Calculated properties

Sb2GeO5 (#36) by PBEsol → electron effective mass 0.58 m₀
Ba2SrCaS4 (#10), +1.5% axial strain in the [100] direction by PBEsol → ΔE vs. the undeformed cell 1.260 meV per atom, stress along the uniaxial loading direction (positive for tension) 0.968 GPa
RhPt3 (#139) by r2SCAN+rVV10 → average DOS within approximately ±0.2 eV of the Fermi level 1.788 states/eV per atom, average vF 3.604 10⁵ m/s
Co2PdPt5 (#139), +1.2% axial strain in the [001] direction by MS0 → average DOS within approximately ±0.2 eV of the Fermi level 1.448 states/eV per atom, spin polarisation in the vicinity of the Fermi level -54.81 %, largest single-site spin moment (m_max) 2.267 μ_B